Calculated properties

Formula & Space group & System & Functional & Remark & Result \\
\hline
[GeCl$_3$]- (solvent: water) & - & singlet trigonal-pyramidal species & ωB97M-V/SMD//B3LYP-D4 with no outer waters & - & WBO(Ge–Cl) 0.74 \\
α-Al2O3 & R-3c & Ga on Al's site next to N on O's site, in its lowest form at each charge & r2SCAN & the supercell may bias an open shell's anisotropy; not checked against measurements & lowest eigenvalue of the elastic dipole tensor in charge state 0 (positive for lattice expansion) 4.4 eV; intermediate eigenvalue of the elastic dipole tensor in charge state 0 (positive for lattice expansion) 9.8 eV; largest eigenvalue of the defect force-dipole tensor at charge 0 (positive when the defect expands the lattice) 10.5 eV \\
hydroxylated bixbyite In$_2$O$_3$(111) surface with 3.4 bridging OH groups per nm² & - & surface O atom (bonded to 2 H and In; donating an H bond to O; 0.5 Å above the adsorbate-free surface's top heavy atom) beside reacted acetylacetone (enol) (split into C5H7O2 (on In) and H (on O)), coverage 0.56 × 10¹⁴ cm⁻² & r²SCAN ΔSCF on r²SCAN+rVV10 geometries & other products may be lower & O 1s core-level binding energy (CLBE, from the surface's pre-adsorption vacuum level, aligned to one measured peak) 537.78 eV; O 1s core-level shift with respect to the substrate line 3.91 eV; initial-state O 1s chemical shift referenced to the substrate signal 1.78 eV; final-state component of the O 1s CLS (referenced to the substrate line) 2.13 eV \\
4H-SiC & - & complex formed by a Si-on-C antisite and a vanadium-for-Si substitution, 4H polytype, charge 0, spin 1/2, on the quasi-cubic site of C and the quasi-cubic site of Si, about C1 symmetry, nucleus: C with 3 Si at 1.86 to 1.90 Å and 1 V at 1.90 Å, 1.9 Å from the atom with the most spin & r²SCAN on HSE06 geometries & in a test radical the isotropic part was over 25% off the all-electron value & isotropic ¹³C hyperfine coupling constant -19.0 MHz; dipolar ¹³C hyperfine coupling constant T (A∥ = a$_{iso}$ + 2T) -1.98 MHz \\
gas-phase dissociation HiPr-fmd → (CH3)2CHNHCHNC(CH3)2 + H & - & parent molecule: N,N'-diisopropylformamidine & CCSD(T)//ωB97X-D3(BJ) & not checked against measurements & bond dissociation energy D_0 3.69 eV \\
germanium (space group Fd-3m) substitutionally doped with magnesium to 3.4×10²⁰ atoms/cm³ (0.781 atomic percent) & - & neutral dopants in a periodic supercell, undoped r2SCAN lattice parameters, without SOC, CBM taken at L & TASK on r²SCAN geometries & not checked against measurements & distance of the Fermi level below the top of the valence band when as many holes are added to the undoped host's rigid bands 0.361 eV; DOS(E$_F$) of the pristine host under equivalent rigid-band hole doping 3.1e+21 per eV per cm³ \\
(101) surface of α-cristobalite SiO$_2$ with a single-silanol density of 4.9 nm⁻² & - & O atom (in C2H6O2Sb; bonded to C and Sb; accepting an H bond from O) of the adsorbed product of the step O-Sb(OEt)2* + H2O → O-Sb(OH)(OEt)* + EtOH (earlier: Sb(OEt)3 binds at O-H and loses OEt as EtOH), coverage 0.61 × 10¹⁴ cm⁻² & r²SCAN on r²SCAN+rVV10 geometries & the product may have lower forms & ground-state Bader charge of O -1.19 e \\
clean Ru(0001) surface & - & C atom (bonded to H and 2 C, and to 2 Ru of the surface; one of 2 alike) of intact adsorbed Pt(MeCp)Me3, coverage 0.99 × 10¹⁴ cm⁻² & r²SCAN on r²SCAN+rVV10 geometries & partly dissociated, with a bond stretched by over 18%; at best metastable, as a reacted form is lower & initial-state C 1s CLS range over like atoms (max − min) 0.18 eV \\
gas-phase ligand exchange Ir(Me-amd)(CO)2 + AlH3 → IrH(CO)2 + AlH2(Me-amd) & - & Me-amd: N,N'-dimethylacetamidinate & transition-state theory with Eckart tunneling on r²SCAN-D4//ωB97X-D3(BJ) & not checked against measurements; in ωB97M-V at 300 °C it's limited by collisions, so only an upper bound; one step's saddle wasn't found in DFT; part of the path wasn't followed, so the barrier may be higher; overstated, as the saddle lies below the reactants; the pair may be trapped as a complex & base-10 logarithm of the limiting high-pressure rate constant k$_∞$ in cm³ molecule⁻¹ s⁻¹ at 100 °C -9.4; base-10 logarithm of the limiting high-pressure rate constant k$_∞$ in cm³ molecule⁻¹ s⁻¹ at 200 °C -9.3; base-10 logarithm of the limiting high-pressure rate constant k$_∞$ in cm³ molecule⁻¹ s⁻¹ at 300 °C -9.3; base-10 logarithm of the limiting high-pressure rate constant k$_∞$ in cm³ molecule⁻¹ s⁻¹ at 400 °C -9.2 \\
antiferrodistortive TiSrO$_3$ & - & Au-for-Ti substitution (Au$_{\mathrm{Ti}}$), charge -1, atom: O with 1 Ti at 1.95 Å, 1 Au at 2.01 Å and 4 Sr at 2.59 to 2.98 Å, 2.0 Å from the defect & HSE06 ΔSCF on r²SCAN geometries & such values missed their lab check & O 1s core-level shift relative to the same site in the perfect crystal 0.33 eV; O 1s BE shift referenced to the mean over O sites in the pristine host 0.33 eV \\
shorted capacitor of wurtzite Al0.67Sc0.33N (0001) on Pt(111) and under Hf-ended HfN(111) & - & 8 cation planes thick, ordered alloy with zigzag chains of the rarer cation, fcc Pt and rock-salt HfN strained to fit the film, abrupt single-domain model & spin-polarized r²SCAN+rVV10 on geometries relaxed without spin & not checked against measurements & E$_{up}$ − E$_{down}$ per unit area 2.18 J/m^2 \\
first transition state in the aqueous cleavage of the Si-O bond of Si(OH)3-OH by OH⁻ & - & 6 further explicit waters, etchant at 1 mol/L, associative path; at this point: Si-O forms and H transfer & B3LYP-D4/C-PCM & - & distance between the central Si and the leaving O 1.652 Å; magnitude of the unstable-mode frequency 198 1/cm; length of the partially formed Si-O bond 2.355 Å; ∠(incoming group···central atom–leaving group) 83 deg \\